Computed values

* amorphous In-Ga-Zn oxide (In:Ga:Zn = 1:1:2), O atom (bonded to 3 Zn; to 1 In and 3 Zn without the defect; 3.08 Å from the defect) at an O vacancy with one H 3.4 Å away (charge -1; as H on metal; the missing O was bonded to 1 Ga and 3 Zn; the metals nearest to the vacant site are Zn at 1.5 Å, Ga at 1.6 Å, Zn at 2.8 Å, Zn at 3.3 Å and Zn at 3.4 Å): HSE06 on r2SCAN geometries (remark: such values missed their lab check; a learned potential made the glass; metals trap two of the electrons, and in HSE06 such forms are almost never as stable as charge +1) C_Q (e²qQ/h) of ¹⁷O 4.88 MHz
* amorphous In-Ga mixed oxide with a molar In-to-Ga ratio of 1:5, O atom (bonded to 3 Ga; 2.90 Å from the defect) at interstitial H (charge -1; as H on metal; nearest metals Ga at 1.6 Å, In at 2.0 Å, In at 3.3 Å, Ga at 3.4 Å and Ga at 3.5 Å): r2SCAN (remark: such values missed their lab check; a learned potential made the glass; usually not the lowest form at this charge) C_Q (e²qQ/h) of ¹⁷O 6.52 MHz, EFG tensor asymmetry 0.27
* amorphous In-Zn oxide (In:Zn = 1:1), O atom (bonded to 3 In and 1 Zn; 3.12 Å from the defect) at an O vacancy (charge 0; the missing O was bonded to 2 In and 2 Zn; nearest metals In at 1.7 Å, In at 2.0 Å, Zn at 2.1 Å, Zn at 2.5 Å and In at 3.6 Å): HSE06 on r2SCAN geometries (remark: such values missed their lab check; a learned potential made the glass; the sign means little, as η is near 1) C_Q (e²qQ/h) of ¹⁷O -1.63 MHz
* a-InGaZnO (In:Ga:Zn = 1:4:1), O atom (bonded to 2 Ga and 1 Zn; 2.85 Å from the defect) at an O vacancy holding one H (charge -1; as H on metal; the missing O was bonded to 1 In and 2 Ga; nearest metals In at 1.7 Å, Ga at 1.9 Å, Ga at 1.9 Å, Ga at 3.2 Å and Ga at 3.6 Å): r2SCAN (remark: such values missed their lab check; a learned potential made the glass; metals trap two of the electrons, and in HSE06 such forms are almost never as stable as charge +1; the sign means little, as η is near 1) C_Q (e²qQ/h) of ¹⁷O 4.86 MHz, EFG tensor asymmetry 0.99
* amorphous In-Zn mixed oxide with a molar In-to-Zn ratio of 2:1, O atom (bonded to 4 In; 3.65 Å from the defect) at interstitial H (charge +1; as a hydroxyl; nearest metals Zn at 2.4 Å, In at 2.6 Å, Zn at 2.8 Å, In at 2.9 Å and In at 2.9 Å): r2SCAN (remark: such values missed their lab check; a learned potential made the glass) C_Q (e²qQ/h) of ¹⁷O -2.94 MHz, EFG tensor asymmetry 0.41
* amorphous In-Ga-Zn oxide (In:Ga:Zn = 5:1:6), O atom (bonded to 2 In and 1 Zn; to 3 In and 1 Zn without the defect; 2.70 Å from the defect) at an O vacancy (charge +2; the missing O was bonded to 2 In and 2 Zn; nearest metals Zn at 2.1 Å, In at 2.2 Å, In at 2.3 Å, Zn at 2.4 Å and Zn at 3.2 Å): HSE06 on r2SCAN geometries (remark: such values missed their lab check; a learned potential made the glass) C_Q (e²qQ/h) of ¹⁷O 4.55 MHz
* a-In2O3, O atom (bonded to 3 In; 3.36 Å from the defect) at an O vacancy holding two H (charge +2; as one H on metal and a hydroxyl; the missing O was bonded to 3 In; nearest metals In at 2.2 Å, In at 2.3 Å, In at 2.4 Å, In at 3.2 Å and In at 3.2 Å): HSE06 on r2SCAN geometries (remark: such values missed their lab check; a learned potential made the glass) C_Q (e²qQ/h) of ¹⁷O 4.77 MHz
* a-InGaZnO (In:Ga:Zn = 2:3:1), O atom (bonded to 2 Ga and 1 Zn; 2.56 Å from the defect) at an O vacancy holding one H (charge +1; as H on metal; the missing O was bonded to 1 In, 2 Ga and 1 Zn; nearest metals Ga at 2.0 Å, Zn at 2.1 Å, In at 2.3 Å, Ga at 2.4 Å and Ga at 3.4 Å): r2SCAN (remark: such values missed their lab check; a learned potential made the glass; includes a lasting rearrangement of the glass; the sign means little, as η is near 1) C_Q (e²qQ/h) of ¹⁷O -4.27 MHz, EFG tensor asymmetry 0.99
* amorphous Ga-Zn mixed oxide with a molar Ga-to-Zn ratio of 1:5, O atom (neighbours Ga at 1.82 Å (which has 3 O), Ga at 1.88 Å (4 O), Zn at 2.05 Å (4 O); 2.54 Å from the defect) at an O vacancy holding one H (charge +1; as H on metal; the missing O was bonded to 1 Ga and 3 Zn; nearest metals Ga at 1.8 Å, Zn at 2.1 Å, Zn at 2.6 Å, Zn at 2.8 Å and Ga at 3.2 Å): HSE06 on r2SCAN geometries (remark: such values missed their lab check; a learned potential made the glass) C_Q (e²qQ/h) of ¹⁷O 5.29 MHz, EFG tensor asymmetry 0.68
* amorphous Ga-Zn mixed oxide with a molar Ga-to-Zn ratio of 5:1, O atom (bonded to 3 Ga at 1.83 to 2.06 Å), quenched structure 7, no defects: r2SCAN (remark: such values missed their lab check; a learned potential made the glass) C_Q (e²qQ/h) of ¹⁷O 4.91 MHz, EFG tensor asymmetry 0.64
* amorphous In-Zn mixed oxide with a molar In-to-Zn ratio of 1:5, O atom (bonded to 4 Zn; 2.96 Å from the defect) at interstitial H (charge -1; as H on metal; nearest metals Zn at 1.7 Å, Zn at 1.7 Å, Zn at 1.7 Å, Zn at 3.3 Å and Zn at 3.4 Å): LAK on r2SCAN geometries (remark: such values missed their lab check; a learned potential made the glass; usually not the lowest form at this charge; the sign means little, as η is near 1) C_Q (e²qQ/h) of ¹⁷O -1.80 MHz
* a-InGaZnO (In:Ga:Zn = 1:3:6), O atom (bonded to 2 Ga and 1 Zn at 1.84 to 1.96 Å), quenched structure 6, no defects: r2SCAN (remark: such values missed their lab check; a learned potential made the glass) C_Q (e²qQ/h) of ¹⁷O 5.35 MHz, EFG tensor asymmetry 0.74
* amorphous In-Ga mixed oxide with a molar In-to-Ga ratio of 3:1, O atom (bonded to 4 In; 3.45 Å from the defect) at an O vacancy holding one H (charge -1; as H on metal; the missing O was bonded to 4 In; nearest metals In at 2.0 Å, In at 2.3 Å, In at 2.3 Å, In at 2.3 Å and In at 3.6 Å): r2SCAN (remark: such values missed their lab check; a learned potential made the glass; it may ionize in a larger cell; metals trap two of the electrons, and in HSE06 such forms are almost never as stable as charge +1) C_Q (e²qQ/h) of ¹⁷O 2.70 MHz, EFG tensor asymmetry 0.46
* amorphous Ga-Zn mixed oxide with a molar Ga-to-Zn ratio of 1:2, O atom (bonded to 4 Zn; 2.60 Å from the defect) at an O vacancy (charge +2; the missing O was bonded to 1 Ga and 2 Zn; nearest metals Zn at 1.9 Å, Ga at 2.2 Å, Zn at 2.6 Å, Ga at 3.2 Å and Ga at 3.9 Å): r2SCAN (remark: such values missed their lab check; a learned potential made the glass; includes a lasting rearrangement of the glass) C_Q (e²qQ/h) of ¹⁷O 5.09 MHz, EFG tensor asymmetry 0.26
* a-InGaZnO (In:Ga:Zn = 1:2:1), O atom (bonded to 1 In and 3 Ga at 1.87 to 2.41 Å), quenched structure 8, no defects: r2SCAN (remark: such values missed their lab check; a learned potential made the glass) C_Q (e²qQ/h) of ¹⁷O 3.62 MHz, EFG tensor asymmetry 0.37
* a-InGaZnO (In:Ga:Zn = 2:1:2), O atom (bonded to 1 In and 3 Zn; 3.32 Å from the defect) at interstitial H (charge +1; as a hydroxyl; nearest metals Zn at 2.4 Å, In at 2.7 Å, In at 2.7 Å, In at 2.8 Å and Zn at 2.9 Å): r2SCAN (remark: such values missed their lab check; a learned potential made the glass) C_Q (e²qQ/h) of ¹⁷O 3.36 MHz, EFG tensor asymmetry 0.20